Simulation summary

cubic Ni3Si (#221), Ni_Si / DFT (PBEsol) (remark: it's magnetic in only some functionals) / m_loc(Ni defect), sign relative to the total moment of the cell: 0.00 μ_B